Calculated properties

Calculations on CaPbSnHfO6 in No. 25 with GGA-PBEsol (remark: doubtful: the cell and its end members may not have kept one structure) yield an energy of mixing from Pb2SnHfO6 and Ca2SnHfO6 in the P4mm structure of 0.397 meV/atom.